crystal & space group & system & theory & remark & result \\
\hline
methyl-terminated amorphous SiO2 with residual OH (2.8 Si-CH3 and 1.4 OH per nm²), a model of SiOCH & - & MoCl5 adsorbed on a full inhibitor layer of (dimethylamino)trimethylsilane (bound by SiMe3(NMe2) + H* → SiC3H9* + C2H7N; 0.7 per nm²), 1.45 nm² supercell, gas pressure 10 Pa & transition-state theory on rev-vdW-DF2//r2SCAN+rVV10 & not checked against measurements; one patch of a glass that a learned potential made; the slab may have a lower form; with estimated vibrations & log10 θ_eq of the intact molecule at 400 °C, neglecting reactions -10.0 \\
single Pt atom on freestanding 1H-MoS2 monolayer with an S divacancy formed by removing the top and bottom S atoms of one column & - & - & rev-vdW-DF2 on r2SCAN+rVV10 geometries & not checked against measurements & out-of-plane migration barrier through the layer from the landing site 2.74 eV \\
W & #229 & compressed along the [110] axis, cell otherwise free to relax & DFT (r2SCAN) & - & compressive Cauchy stress at a compressive strain of 0.8% 3.37 GPa; compressive Cauchy stress at a compressive strain of 2% 8.37 GPa; compressive Cauchy stress at a compressive strain of 4% 17.0 GPa; compressive Cauchy stress at a compressive strain of 6% 25.3 GPa; compressive Cauchy stress at a compressive strain of 8% 33.2 GPa; compressive Cauchy stress at a compressive strain of 10% 38.7 GPa \\
sp²-bonded amorphous phase of BN & - & one HCl molecule & r2SCAN+rVV10 & not checked against measurements; the glass is a bond-switching model; for the intact gas, which may also react with the glass & dissolution energy at the most favourable site (referenced to the free gas, negative for binding, 5-cell median) -0.43 eV; incorporation energy with zero-point correction at the most stable site (from the free gas, negative if exothermic, median over 5 cells) -0.38 eV \\
gaseous Si(NEt2)(OMe)2 & - & name: (diethylamido)dimethoxosilicon & B2GP-PLYP-D3(BJ)//ωB97X-D3(BJ) & not checked against measurements & IP_vert 6.93 eV; adiabatic ionization energy (AIE) 5.41 eV; EA_vert 0.29 eV; adiabatic electron affinity (AEA) 1.21 eV; vertical detachment energy of the anion 2.04 eV \\
RuAl & #221 & bound H–vacancy pair, with the vacancy on the Ru site,, H neighboring 1 Ru, incl. Ru vacancy formation, μ_H from H2(g), μ_Ru from pure Ru & r2SCAN+rVV10 on rescaled r2SCAN geometries & not checked against measurements & energy of solution ΔE_sol (ZPE not included) 1.66 eV; solution energy with zero-point vibrational energy (ZPVE) evaluated at the r2SCAN level 1.71 eV \\
ruthenium–cesium neutral-atom pair in isolation & - & lowest state identified, spin-unrestricted SCF & scalar-relativistic Hartree-Fock & unlike r2SCAN's & net number of unpaired electrons at 0.4 Å 3; net number of unpaired electrons at 0.45 Å 3; net number of unpaired electrons at 0.6 Å 3; net number of unpaired electrons at 0.7 Å 3; net number of unpaired electrons at 2.2 Å 3 \\
bare (111) face of copper & - & reaction HfCp(OMe)3 → C8H13HfO3* + H* (by C-H scission; HfCp(OMe)3 = (cyclopentadienyl)trimethoxohafnium), 0.88 nm² supercell, gas pressure 10 Pa & transition-state theory on rev-vdW-DF2//r2SCAN+rVV10 & this method missed its lab check on sticking probabilities; crowded by its periodic images; with estimated vibrations & Arrhenius activation energy of the surface reaction starting from the adsorbed state at 250 °C 1.17 eV; log10 of the rate constant from the adsorbed state in s⁻¹ at 250 °C 1.0; log10(k_−1/s⁻¹) for the reverse step at 250 °C 3.8; log10 of the reaction probability at 250 °C -12.0 \\
monoclinic HfO2(001) slab confined between the (001) faces of two Ti3AlC electrodes & - & C atom (bonded to 6 Ti at 2.02 to 2.16 Å; 4.0 Å from the defect's centre; 2.0 Å into the electrode from the electrode's outer plane) at O on C's site (2.1 Å into the electrode from the electrode's outer plane) in a stack & DFT (r2SCAN) & one small model of the interface; the stack's own moments are left out & Bader charge on C in the ground state -2.31 e \\
the gas-phase reaction SiF3(NMe2) → SiF3 + NMe2 & - & - & a collision-limit estimate on PBE0-D3(BJ) & not checked against measurements & log10 k_∞ (s⁻¹), upper bound, 200 °C -26.9; log10 k_∞ (s⁻¹), upper bound, 300 °C -18.9; log10 k_∞ (s⁻¹), upper bound, 400 °C -13.2 \\
Σ19 (116)[1-10] symmetric tilt grain boundary in CsCl-type IrAl & - & - & DFT (r2SCAN) & - & maximum interstitial hole radius (hole center to nearest nucleus) 2.14 Å \\
bare Mo(110) versus amorphous SiO2 with 4.1 OH per nm² & - & initial uptake of MoCl5 after the inhibitor pinacolborane (100 Pa; a full layer wherever it stays), precursor at 10 Pa & transition-state theory on r2SCAN+rVV10 (no better than guessing on published processes) & this method missed its lab check on sticking probabilities; first steps on ideal surfaces, not a film's selectivity; one patch of a glass that a learned potential made; the slab has a lower form; this approach missed its lab check on selectivity; uptake on Mo(110) is rough; uptake on SiO2 is rough & log10 of the relative uptake rate on Mo(110) versus SiO2 at 250 °C 1.0 \\
low-density amorphous structure of InGaZnO4 at 5.24 grams per cubic centimetre & - & O atom (bonded to 1 Ga and 3 Zn; 3.78 Å from the defect) at interstitial H (charge +1; as a hydroxyl; nearest metals Zn at 2.5 Å, Zn at 2.6 Å, Zn at 2.6 Å, In at 2.7 Å and In at 3.2 Å) & LAK on r2SCAN geometries & such values missed their lab check; a learned potential made the glass; includes a lasting rearrangement of the glass & oxygen-17 quadrupolar coupling C_Q 2.51 MHz \\
gaseous Al(guan)3 & - & guan: N,N'-diisopropyl-2-dimethylamidoguanidinato & PBE0-D3(BJ) & - & shortest Al-N bond length (center to ligand) 1.977 Å; max. Al-N bond length (central atom to ligand) 2.047 Å; central Al atomic charge from intrinsic atomic orbitals 1.06 e; net Bader charge on the Al center 2.52 e \\
alpha-Al2O3 & - & Br_O center, spin-polarized, total moment 0 μB at charge state +5 and 1 μB at charge state +4 & DFT (r2SCAN) & it has rearranged away from the named sites; one charge is never the lowest (negative U); an unsure charge correction & configuration coordinate displacement ΔQ for the +5/+4 transition 3.40 amu^½ Å; largest atom displacement on changing charge state, +5/+4 0.33 Å \\
gas-phase ion-pair formation e⁻ + Mo(EtCp)2H2 → Mo(EtCp)2H⁺ + H⁻ + e⁻ & - & - & PBE0-D3(BJ)//ωB97X-D3(BJ) & not checked against measurements; a ground state's spin is unsure & thermochemical onset at 0 K 7.87 eV \\